barium titanium niobium oxide (Ba7Ti2Nb4O21) (space group R-3m, rhombohedral)
functional: HSE06 hybrid DFT
calculated direct gap E_g^dir: 4.03 eV